Simulation summary

DFT-PBEsol predicts that Ni3Sn (space group P63/mmc) (-1.2% uniaxial strain along [1-100]) has a lowest q = 0 optical phonon frequency ν_opt (minus sign if imaginary) of 104.4 1/cm.